{"compound": "bare, unpassivated (110) NiAl", "system": "In atom (bonded to 3 Cl, and to Ni of the surface) of intact adsorbed InCl3, adsorbate coverage of 1.08 per nm²", "method": "r2SCAN+rVV10", "shortest In-Cl bond distance [Å]": 2.32, "distance from In to its farthest bonded Cl neighbor [Å]": 2.64, "d(In–Ni_surf) [Å]": 2.45, "z coordinate relative to the highest non-hydrogen atom of the slab without adsorbate [Å]": 2.2}